Simulation summary

At the RPBE level, an O vacancy near the interface of HfO2/SiO2 on Si0.5Ge0.5(001) strained to Si (0.7 Å into the amorphous SiO2 from interface 1, the upper (001) face of Si0.5Ge0.5 against SiO2, total charge 0, reaction: Si-Si + H2O → Si-OH + H-Si) (remark: one path at one site in one model; not checked against measurements) shows an initial-state energy on the reaction path, measured from the bare neutral site and isolated H2O of 0.45 eV, a saddle-point energy relative to the neutral site and H2O at infinite separation of 1.16 eV and an energy of the final state with respect to the neutral site plus free H2O of -0.72 eV.
At the hybrid DFT (HSE06) level, an interfacial O vacancy in the SiO2/Si(001) model 3 (0.1 Å into the amorphous SiO2 from interface 1, total charge 0, reaction: Si-Si + H2O → Si-OH + H-Si) (remark: one path at one site in one model; not checked against measurements) shows an initial-state energy on the reaction path, measured from the bare neutral site and isolated H2O of 0.37 eV, a saddle-point energy relative to the neutral site and H2O at infinite separation of 2.11 eV and an energy of the final state with respect to the neutral site plus free H2O of -0.31 eV.